(101) face of alpha-cristobalite SiO2 carrying 4.9 hydroxyls per square nanometre as single silanols, O atom (in C4FeO4; bonded to C; O-C 1.14 Å; one of 2 alike) of the adsorbed product of the step Fe(CO)5 → Fe(CO)4* + CO, surface concentration Γ = 0.61 nm⁻² | r2SCAN on r2SCAN+rVV10 geometries (remark: the product may have lower forms) | ground-state q_Bader(O) -1.12 e | full span of initial-state O 1s XPS shifts within the set of like atoms (highest − lowest) 0.18 eV
reaction Co(tmeda)Cl2* → Co(CH3N(CH3)CH2CHN(CH3)CH3)Cl2* + H* on Si-terminated CoSi2(111) precovered with 6.1 I per nm², 1.49 nm² cell, tmeda: tetramethylethylenediamine | rev-vdW-DF2 (remark: the barrier may be too high, as the path starts above the reactants' lowest state; the layer rearranges into a higher form than its reference, and a lower one may exist; the search may have missed a lower arrangement of the layer) | transition-state C–H bond length for the bond being broken 1.69 Å | magnitude of the imaginary vibrational wavenumber at the saddle point, slab kept rigid 891 1/cm | net charge on the adsorbate at the saddle point (Bader partitioning) -0.18 e | ZPE(TS) − ZPE(reactant state) -0.20 eV
nickel disilicide (NiSi2) in Fm-3m, Cu replacing Si (Cu_{Si}), Δμ_i ≤ 0 and vacancy E_f ≥ 0 as the only bounds on the rich limits, no limits from other compounds | PBEsol on r2SCAN geometries (remark: not checked against measurements) | Cu impurity formation energy in the Ni-rich limit, referenced to bulk Cu -1.00 eV | Cu impurity formation energy in the Si-rich limit, referenced to bulk Cu -0.33 eV
a 4-layer stack of GaS in AbbA BccB CaaC AccA stacking, sites lettered from the bottom, anions in capitals | r2SCAN+rVV10 (remark: not checked against measurements) | valence band edge vs. the vacuum level above the top surface (at 0.07 of the way along Γ→K) -5.977 eV | contribution of layer 1 from the bottom to the valence band maximum 13 % | contribution of layer 2 from the bottom to the valence band maximum 37 % | contribution of layer 3 from the bottom to the valence band maximum 37 % | contribution of layer 4 from the bottom to the valence band maximum 13 % | CBM at M vs. vacuum (top surface) -3.901 eV